{"formula": "dissociation of adsorbed SiClF2 into adsorbed SiF2 and Cl on Ni/Si-terminated NiSi(010) (b < a < c setting)", "xc": "optB88-vdW//rev-vdW-DF2", "remark": "the same calculation in rev-vdW-DF2 missed its lab check", "activation barrier relative to the adsorbed reactant [eV]": 0.16}